Computed values

[r2SCAN] tetragonal MnNi₂Zn₂ [P4/m]: magnetic moment per atom = 0.76 μ_B/atom
[r2SCAN] tetragonal AsCa₂F [I4̄2d]: magnetic moment per atom = 0.00 μ_B/atom
[r2SCAN] tetragonal IrPTh [I4₁md]: magnetic moment per atom = 0.00 μ_B/atom
[PBE0] Ba3Mg2(CO3)4(C2O4) [P-1]: magnetic moment per atom = 0.00 μ_B/atom
[r2SCAN] tetragonal BiCeLa [I4/mmm]: magnetic moment per atom = 0.41 μ_B/atom
[r2SCAN+U] KCrVF6 [Cmc21]: magnetic moment per atom = 0.00 μ_B/atom
[r2SCAN] rhombohedral Ge₅La₃Ni [R32]: magnetic moment per atom = 0.00 μ_B/atom
[r2SCAN+U] monoclinic FeLa₃O₅ [C2/m] (remark: the magnetic order is undecided): magnetic moment per atom = 0.00 μ_B/atom
[r2SCAN] orthorhombic As₂CoK₂ [Amm2]: magnetic moment per atom = 0.00 μ_B/atom
[HSE06] orthorhombic B₂C₂Mg [Pnnm]: magnetic moment per atom = 0.00 μ_B/atom
[r2SCAN+rVV10] trigonal Ag₃I₅K₂ [P3m1]: magnetic moment per atom = 0.00 μ_B/atom
[r2SCAN] tetragonal Ga₂LiNaTe₄ [I4̄]: magnetic moment per atom = 0.00 μ_B/atom
[r2SCAN+U] monoclinic LiMnO₄P [Pc]: magnetic moment per atom = 0.00 μ_B/atom
[r2SCAN] KGaSn2S6 [P1]: magnetic moment per atom = 0.00 μ_B/atom
[r2SCAN] rutile ZnF2 [P42/mnm]: magnetic moment per atom = 0.00 μ_B/atom
[r2SCANh] MgAlPSe [Pmn21]: magnetic moment per atom = 0.00 μ_B/atom
[r2SCAN+U] BiMnO(AsO4) [P-1]: magnetic moment per atom = 0.00 μ_B/atom
[r2SCAN] hexagonal Au₃NaPt₂ [P6/mmm]: magnetic moment per atom = 0.00 μ_B/atom
[r2SCAN+rVV10] orthorhombic Cs₂Pt [Pnma]: magnetic moment per atom = 0.00 μ_B/atom
[PBE] monoclinic CaO₆RuSr₂ [P2₁/c]: magnetic moment per atom = 0.00 μ_B/atom
[r2SCAN] orthorhombic PbTh [Pnma]: magnetic moment per atom = 0.00 μ_B/atom
[r2SCAN] cubic Fe₄Ga₄MnRu₇ [P4̄3m]: magnetic moment per atom = 0.70 μ_B/atom
[r2SCAN] LuCuS2 [P2/m]: magnetic moment per atom = 0.00 μ_B/atom
[r2SCAN+rVV10] rhombohedral AsH₆NaO₆ [R3]: magnetic moment per atom = 0.00 μ_B/atom
[PBE] trigonal Cl₆MoNa₃ [P3̄1c]: magnetic moment per atom = 0.00 μ_B/atom
[r2SCAN] tetragonal Ho₂Pd₂SbTe [P4̄m2] (remark: 4f moments left out): magnetic moment per atom = 0.00 μ_B/atom
[r2SCAN+D4] orthorhombic BiS₃Y [Pnma]: magnetic moment per atom = 0.00 μ_B/atom
[r2SCAN] orthorhombic HN₃Si₂ [Cmc2₁]: magnetic moment per atom = 0.00 μ_B/atom
[r2SCAN+U] tetragonal CrO₆RuSb [P4₂nm]: magnetic moment per atom = 0.11 μ_B/atom
[PBEsol] tetragonal TcTi₂ [I4/mmm]: magnetic moment per atom = 0.00 μ_B/atom
[r2SCAN] rhombohedral GeMgNi₃Se₂ [R3̄m] (remark: the magnetic order is undecided): magnetic moment per atom = 0.09 μ_B/atom
[r2SCAN] IrZn6 [Cmmm]: magnetic moment per atom = 0.00 μ_B/atom